First-principles data

According to transition-state theory on rev-vdW-DF2//r²SCAN+rVV10, the reaction Si-H* + Ru(dmbd)(CO)3 → Si-Ru(CO)3(dmbd·H)* (Ru(dmbd)(CO)3 = tricarbonyl(2,3-dimethylbutadiene)ruthenium) on Si(100)-(2×1), with one OH and one H on each dimer, and every OH on the same side of the row (1.18 nm² cell, gas at 10 Pa) (remark: this method missed its lab check on sticking probabilities; the saddle may be that of another motion; with estimated vibrations) has a base-10 logarithm of the unimolecular rate constant from the adsorbed state in s⁻¹ at 250 °C of -1.1.
At the transition-state theory on rev-vdW-DF2//r²SCAN+rVV10 level, the reaction MoO2Cl2 → MoOCl2* + O* at a full inhibitor layer of aniline (bound by aniline → C6H6N* + H*; 4.5 per nm²) on bare C54-TiSi2(001) (1.57 nm² cell, gas at 10 Pa) (remark: not checked against measurements; from a constrained structure, not a true saddle; the slab has a lower form; the top may be a constrained point on the way into the layer; with estimated vibrations) shows a base-10 logarithm of the unimolecular rate constant from the adsorbed state in s⁻¹ at 400 °C of 0.8.
According to transition-state theory on rev-vdW-DF2//r²SCAN+rVV10, the reaction [C4H7O]* + MoCl5 → Cl* + [C4H7O]MoCl4* at a full inhibitor layer of butanal (bound by butanal → C4H7O* + ½ H2; 6.1 per nm²), less one molecule per cell, on clean (0001) surface of cobalt (cell footprint 1.47 nm², gas pressure set to 10 Pa) (remark: not checked against measurements; from a constrained structure, not a true saddle; the adsorbed precursor is ionized, so this holds only at about one per cell; the reference layer relaxed to a lower form; the top may be a constrained point on the way into the layer; with estimated vibrations) has a base-10 logarithm of the unimolecular rate constant from the adsorbed state in s⁻¹ at 400 °C of 3.6.
According to transition-state theory on ωB97M-V//r²SCAN+rVV10, the reaction [C6H6N]* + ZrCl4 → Cl* + [C6H6N]ZrCl3 at a full inhibitor layer of aniline (bound by aniline + OH* → C6H6N* + H2O; 4.2 per nm²) on amorphous HfO2 with 6.7 OH per nm² (1.19 nm² cell, gas at 10 Pa) (remark: not checked against measurements; one patch of a glass that a learned potential made; with estimated vibrations) has a base-10 logarithm of the unimolecular rate constant from the adsorbed state in s⁻¹ at 250 °C of 1.3.
At the transition-state theory on HSE06-D3(BJ)//r²SCAN+rVV10 level, the reaction O-H* + MoO2Cl2 → O-MoO2Cl* + HCl at a full inhibitor layer of pinacolborane (bound by HBpin + H* → BC6H12O2* + H2; 2.7 per nm²) on amorphous Al2O3 with 7.2 OH per nm² (1.11 nm² cell, gas at 10 Pa) (remark: not checked against measurements; from a constrained structure, not a true saddle; one patch of a glass that a learned potential made; the slab has a lower form; with estimated vibrations) shows a base-10 logarithm of the unimolecular rate constant from the adsorbed state in s⁻¹ at 400 °C of 4.1.
At the transition-state theory on r²SCAN+rVV10 level, the reaction Mo(PhEt)(PhEt·H)* + H2 → Mo(PhEt·H)(H2)* + PhEt (with the co-reactant's H-H bond parted) on amorphous SiO2 with 4.1 OH per nm², carrying the product of O-H* + Mo(PhEt)2 → O-Mo(PhEt)(PhEt·H)* (1.45 nm² cell, gas at 10 Pa) (remark: not checked against measurements; a lower path may exist; one patch of a glass that a learned potential made; the precursor's own reaction is doubtful; the slab has a lower form) shows a base-10 logarithm of the unimolecular rate constant from the adsorbed state in s⁻¹ at 250 °C of 1.4.
According to transition-state theory on optB88-vdW//r²SCAN+rVV10, the reaction HfCl4 → HfCl3* + Cl* at a full inhibitor layer of trimethoxy(propyl)silane (bound by Si(nPr)(OMe)3 → SiC6H15O3* + ½ H2; 1.8 per nm²) on clean (111) surface of platinum (cell footprint 1.67 nm², gas pressure set to 10 Pa) (remark: not checked against measurements; from a constrained structure, not a true saddle; the top may be a constrained point on the way into the layer; with estimated vibrations) has a base-10 logarithm of the unimolecular rate constant from the adsorbed state in s⁻¹ at 250 °C of 5.9 and a base-10 logarithm of the reverse rate coefficient in s⁻¹ at 250 °C of 8.8.
According to transition-state theory on optB88-vdW//r²SCAN+rVV10, the reaction [C6H5N]H* + Si2Cl6 → [C6H5N]Si(SiCl3)Cl2* + HCl at a full inhibitor layer of aniline (bound by aniline → C6H6N* + ½ H2; 4.5 per nm²), less one molecule per cell, on clean TiN (100) facet (cell footprint 1.78 nm², gas pressure set to 10 Pa) (remark: not checked against measurements; from a constrained structure, not a true saddle; with estimated vibrations) has a base-10 logarithm of the unimolecular rate constant from the adsorbed state in s⁻¹ at 400 °C of 1.0.
According to transition-state theory on optB88-vdW//r²SCAN+rVV10, the reaction Mo(cht)(CO)3 → Mo(cht)(CO)2* + CO* (Mo(cht)(CO)3 = tricarbonyl(cycloheptatriene)molybdenum) at a full inhibitor layer of bis(dimethylamino)dimethylsilane (bound by SiMe2(NMe2)2 → SiC6H17N2* + ½ H2; 2.0 per nm²) on bare Mo(110) (1.54 nm² cell, gas at 10 Pa) (remark: not checked against measurements; from a constrained structure, not a true saddle; the inhibitors move aside, over an unknown barrier; the rate leaves out the wait in a deeper state, so may be far too fast; the top may be a constrained point on the way into the layer; with estimated vibrations) has a base-10 logarithm of the unimolecular rate constant from the adsorbed state in s⁻¹ at 250 °C of 1.3.
According to transition-state theory on rev-vdW-DF2//r²SCAN+rVV10, the reaction Ru(tmm)(CO)3 → Ru(tmm)(CO)2* + CO* (Ru(tmm)(CO)3 = tricarbonyl(trimethylenemethane)ruthenium) at a full inhibitor layer of aniline (bound by aniline → C6H6N* + H*; 2.7 per nm²), less one molecule per cell, on bare Pnma-NiSi(010) (b < a, c) (cell footprint 1.13 nm², gas pressure set to 10 Pa) (remark: not checked against measurements; from a constrained structure, not a true saddle; the slab has a lower form; the top may be a constrained point on the way into the layer; with estimated vibrations) has a base-10 logarithm of the unimolecular rate constant from the adsorbed state in s⁻¹ at 250 °C of 2.9, a base-10 logarithm of the reverse rate coefficient in s⁻¹ at 250 °C of 0.8 and a log10(r_fwd / s⁻¹) per site at 250 °C, reverse reaction neglected of -4.1.
At the transition-state theory on r²SCAN+rVV10 level, the reaction Ta(NMe2)5 → Ta(NMe2)4* + NMe2* (Ta(NMe2)5 = pentakis(dimethylamido)tantalum) at a full inhibitor layer of bis(dimethylamino)dimethylsilane (bound by SiMe2(NMe2)2 → SiC6H17N2* + ½ H2; 1.9 per nm²), less one molecule per cell, on clean (0001) surface of ruthenium (cell footprint 1.57 nm², gas pressure set to 10 Pa) (remark: not checked against measurements; from a constrained structure, not a true saddle; the inhibitors move aside, over an unknown barrier; the top may be a constrained point on the way into the layer; with estimated vibrations) shows a base-10 logarithm of the unimolecular rate constant from the adsorbed state in s⁻¹ at 250 °C of -4.2.
At the transition-state theory on optB88-vdW//r²SCAN+rVV10 level, the reaction Hf(MeCp)2Me2 → Hf(MeCp)2Me* + Me* (Hf(MeCp)2Me2 = dimethylbis(methylcyclopentadienyl)hafnium) on bare Cu(111) (1.48 nm² cell, gas at 10 Pa) (remark: r2SCAN+rVV10 missed its lab check on sticking probabilities) shows a base-10 logarithm of the unimolecular rate constant from the adsorbed state in s⁻¹ at 250 °C of 1.9.
According to transition-state theory on HSE06-D3(BJ)//r²SCAN+rVV10, the reaction [C6H5O]* + Hf(NMe2)4 → NMe2* + [C6H5O]Hf(NMe2)3 (Hf(NMe2)4 = tetrakis(dimethylamido)hafnium) at a full inhibitor layer of phenol (bound by phenol → C6H5O* + H*; 1.7 per nm²), less one molecule per cell, on a-Si3N4 with 4.3 NH2/nm² and 4.3 NH/nm² (cell footprint 1.16 nm², gas pressure set to 10 Pa) (remark: not checked against measurements; from a constrained structure, not a true saddle; its edge-sharing tetrahedra may be unusually reactive; one patch of a glass that a learned potential made; the slab has a lower form; with estimated vibrations) has a base-10 logarithm of the unimolecular rate constant from the adsorbed state in s⁻¹ at 250 °C of -0.5.
According to transition-state theory on optB88-vdW//r²SCAN+rVV10, the reaction [C4H9S]* + MoF6 → F* + [C4H9S]MoF5* at a full inhibitor layer of butanethiol (bound by BuSH → C4H9S* + ½ H2; 6.1 per nm²) on clean (110) surface of tungsten (cell footprint 1.48 nm², gas pressure set to 10 Pa) (remark: not checked against measurements; each molecule is taken to wait as the bound ion; from a constrained structure, not a true saddle; the adsorbed precursor is ionized, so this holds only at about one per cell; the top may be a constrained point on the way into the layer; with estimated vibrations) has a base-10 logarithm of the unimolecular rate constant from the adsorbed state in s⁻¹ at 400 °C of -7.2.
According to transition-state theory on HSE06-D3(BJ)//r²SCAN+rVV10, the reaction Ru(tmm)(CO)3 → Ru(tmm)(CO)2* + CO (Ru(tmm)(CO)3 = tricarbonyl(trimethylenemethane)ruthenium) at a full inhibitor layer of butanethiol (bound by BuSH + OH* → C4H9S* + H2O; 4.1 per nm²) on OH-terminated a-MoO3 (4.1 OH/nm²) as a model for molybdenum native oxide (cell footprint 1.46 nm², gas pressure set to 10 Pa) (remark: not checked against measurements; an unconfirmed saddle; one patch of a glass that a learned potential made; with estimated vibrations) has a base-10 logarithm of the unimolecular rate constant from the adsorbed state in s⁻¹ at 250 °C of -14.6.
According to transition-state theory on optB88-vdW//r²SCAN+rVV10, the reaction [C6H6N]* + MoO2Cl2 → Cl* + [C6H6N]MoO2Cl at a full inhibitor layer of aniline (bound by aniline → C6H6N* + ½ H2; 4.3 per nm²) on bare NiAl(110) (0.92 nm² cell, gas at 10 Pa) (remark: not checked against measurements; from a constrained structure, not a true saddle; the top may be a constrained point on the way into the layer; with estimated vibrations) has a base-10 logarithm of the unimolecular rate constant from the adsorbed state in s⁻¹ at 400 °C of 1.0.